Calculated properties

Task: estimate the r²SCAN+rVV10 result for monoclinic KYSiS4 (P2_1).
Answer: shear modulus 18 GPa and Young's modulus 46 GPa

Q: What does r²SCAN+rVV10 give for orthorhombic CaHgC4 (calcium mercury carbide) (Fmmm)?
A: The shear modulus is 72 GPa and the Young's modulus is 174 GPa.

Task: estimate the r²SCAN result for Y5Ru3 (I4/mcm).
Answer: shear modulus 17 GPa and Young's modulus 48 GPa

Task: estimate the r²SCAN result for rhombohedral Hf8Cd2Al2N5 (hafnium cadmium aluminum nitride) (R3m).
Answer: shear modulus 107 GPa and Young's modulus 263 GPa

Task: estimate the r²SCAN result for FeSi-type RuSi (P2_13).
Answer: shear modulus 114 GPa and Young's modulus 292 GPa

Q: What does r²SCAN+rVV10 give for triclinic Cs2HgSiTe4 (P-1)?
A: The shear modulus is 5 GPa and the Young's modulus is 14 GPa.

Task: estimate the r²SCAN result for orthorhombic Co16Al14SiB (Cmmm).
Answer: shear modulus 121 GPa and Young's modulus 300 GPa

Task: estimate the r²SCAN result for hexagonal Hf4SiN3 (P6_3/mmc).
Answer: shear modulus 118 GPa and Young's modulus 302 GPa

Task: estimate the r²SCAN+rVV10 result for monoclinic LiZn8GaSe2S8 (P2/m).
Answer: shear modulus 26 GPa and Young's modulus 67 GPa

Q: What does PBEsol give for CsThIr4Ge4 (P4/nmm)?
A: The shear modulus is 39 GPa and the Young's modulus is 96 GPa.

Task: estimate the r²SCAN+rVV10 result for tetragonal AlAsO4 (I4_1md).
Answer: shear modulus 154 GPa and Young's modulus 379 GPa

Q: What does r²SCAN give for monoclinic AgSb2O6 (C2/c)?
A: The shear modulus is 43 GPa and the Young's modulus is 112 GPa.

Q: What does r²SCAN+U give for triclinic Ba8Pd8O23 (barium palladium oxide) (P-1)?
A: The shear modulus is 36 GPa and the Young's modulus is 92 GPa.

Q: What does r²SCAN give for orthorhombic Ni5Mn2O8 (nickel manganese oxide) (Immm)?
A: The shear modulus is 84 GPa and the Young's modulus is 218 GPa.

Task: estimate the r²SCAN+rVV10 result for CaInTe2 (P4/mmm).
Answer: shear modulus 20 GPa and Young's modulus 53 GPa

Q: What does r²SCAN give for triclinic HfTi14Sn4TcO40 (P-1)?
A: The shear modulus is 99 GPa and the Young's modulus is 254 GPa.

Task: estimate the r²SCAN result for BaSi (Cmcm).
Answer: shear modulus 21 GPa and Young's modulus 53 GPa

Q: What does r²SCAN give for monoclinic HoMo2SbO9 (C2/c)?
A: The shear modulus is 31 GPa and the Young's modulus is 78 GPa.

Task: estimate the r²SCAN result for monoclinic U3Zr2C5 (uranium zirconium carbide) (C2/m).
Answer: shear modulus 99 GPa and Young's modulus 246 GPa

Q: What does r²SCAN+rVV10 give for GeSb2Te4 (R3m)?
A: The shear modulus is 22 GPa and the Young's modulus is 53 GPa.

Task: estimate the r²SCAN result for rhombohedral Na2GeTeO6 (R3).
Answer: shear modulus 49 GPa and Young's modulus 126 GPa

Task: estimate the r²SCAN result for tetragonal K2ReO4 (potassium rhenium oxide) (I4/mmm).
Answer: shear modulus 42 GPa and Young's modulus 107 GPa

Q: What does r²SCAN+U give for LaBi7Fe6(BO3)14 (R-3)?
A: The shear modulus is 57 GPa and the Young's modulus is 149 GPa.

Task: estimate the r²SCAN+rVV10 result for trigonal CsTh2As3 (cesium thorium arsenide) (P-3m1).
Answer: shear modulus 27 GPa and Young's modulus 69 GPa

Task: estimate the r²SCAN result for monoclinic Hf2TaO5N (P2_1/c).
Answer: shear modulus 114 GPa and Young's modulus 297 GPa

Q: What does r²SCAN+rVV10 give for Mg3CdBeTe5 (P21)?
A: The shear modulus is 16 GPa and the Young's modulus is 43 GPa.

Q: What does r²SCAN+rVV10 give for tetragonal ZnGa2GeAs4 (P-42c)?
A: The shear modulus is 46 GPa and the Young's modulus is 114 GPa.

Q: What does r²SCAN give for orthorhombic Mg-Cr-Pt compound MgCr2Pt9 (Cmmm)?
A: The shear modulus is 94 GPa and the Young's modulus is 248 GPa.

Q: What does r²SCAN give for GdSnTaO6 (P21/c)?
A: The shear modulus is 75 GPa and the Young's modulus is 194 GPa.

Task: estimate the r²SCAN+rVV10 result for monoclinic Rb2BeGeTe2Se2 (C2/c).
Answer: shear modulus 7 GPa and Young's modulus 18 GPa

Q: What does PBEsol give for tetragonal Zr11Ge5O32 (P-4)?
A: The shear modulus is 69 GPa and the Young's modulus is 187 GPa.

Q: What does r²SCAN give for SrCa2Ni3Ir3 (C2)?
A: The shear modulus is 55 GPa and the Young's modulus is 146 GPa.